Computed values

Within PBEsol ΔSCF on r2SCAN+rVV10 geometries, a surface Cu atom (bonded to 9 Cu, and to C of the adsorbate; level with the adsorbate-free surface's top heavy atom; one of 3 alike) beside intact adsorbed CN on bare Cu(111) (coverage 1.14 per nm²) (remark: its lab check passed, but had no case like this) is found to have a Cu 2p3/2 core-level binding energy relative to E_F (calibrated against one experimental peak) of 932.81 eV and a Cu 2p3/2 BE shift from the substrate signal of 0.00 eV.